{"formula": "hexagonal Rb13Ag2P5", "sg": "P6_3/mmc, No. 194", "case": "temperature: 300, doping: 20", "xc": "scattering in proportion to the density of states in r²SCAN with spin-orbit coupling", "thermopower at 300 K for electron doping of 10²⁰ cm⁻³ in the DOS scattering model [μV/K]": -16, "Seebeck coefficient at 300 K and a hole concentration of 10²⁰ cm⁻³ (scattering rate proportional to the DOS) [μV/K]": 197}
{"formula": "trigonal KZr2N3", "sg": "P-3m1, No. 164", "case": "temperature: 300, doping: 20", "xc": "scattering in proportion to the density of states in r²SCAN with spin-orbit coupling", "thermopower at 300 K for electron doping of 10²⁰ cm⁻³ in the DOS scattering model [μV/K]": -147, "Seebeck coefficient at 300 K and a hole concentration of 10²⁰ cm⁻³ (scattering rate proportional to the DOS) [μV/K]": 118}
{"formula": "tetragonal ordered Sn0.25Ge0.5Si0.25", "sg": "I-42d, No. 122", "case": "temperature: 300, doping: 20", "xc": "scattering in proportion to the density of states in r²SCAN with spin-orbit coupling", "thermopower at 300 K for electron doping of 10²⁰ cm⁻³ in the DOS scattering model [μV/K]": -65, "Seebeck coefficient at 300 K and a hole concentration of 10²⁰ cm⁻³ (scattering rate proportional to the DOS) [μV/K]": 36}
{"formula": "tetragonal Zr3Pt2CuIn2Sb", "sg": "I-4m2, No. 119", "case": "temperature: 300, doping: 20", "xc": "scattering in proportion to the density of states in r²SCAN with spin-orbit coupling", "thermopower at 300 K for electron doping of 10²⁰ cm⁻³ in the DOS scattering model [μV/K]": -98, "Seebeck coefficient at 300 K and a hole concentration of 10²⁰ cm⁻³ (scattering rate proportional to the DOS) [μV/K]": 148}